Simulation summary

Task: estimate the PBE+rVV10L result for As2Se3 [No. 12].
Answer: hole conductivity effective mass (directional harmonic mean) 0.265 m0

Task: estimate the RPBE+D3(BJ) result for K6ZnTe4 [No. 186].
Answer: hole conductivity effective mass (directional harmonic mean) 0.828 m0

Q: What does PBE give for 8H-SiC [No. 186]?
A: The hole conductivity effective mass (directional harmonic mean) is 0.628 m0.
When SiC (α, P63mc) is measured, the hole mass is 1 m_e (weighted average).

Q: What does r2SCAN give for ZrTi3O8 [No. 21] (+0.8% isotropic strain within the (010) plane) (remark: doubtful)?
A: The hole conductivity effective mass (directional harmonic mean) is 2.293 m0.

Q: What does GLLB-SC give for an isolated sheet of Pb3GeSSe2Te (uniaxial strain of +0.75% parallel to the shortest primitive vector)?
A: The hole conductivity effective mass (directional harmonic mean) is 0.276 m0.

Task: estimate the PBE result for HfZrSi8C10 [No. 8].
Answer: hole conductivity effective mass (directional harmonic mean) 0.735 m0

Q: What does r2SCAN+rVV10 give for KLiTa2O6 [No. 25] (remark: doubtful)?
A: The hole conductivity effective mass (directional harmonic mean) is 1.653 m0.

Task: estimate the PBEsol result for Ge5Si7 [No. 156] (remark: doubtful: the gap is so narrow that the bands may be inverted).
Answer: hole conductivity effective mass (directional harmonic mean) 0.176 m0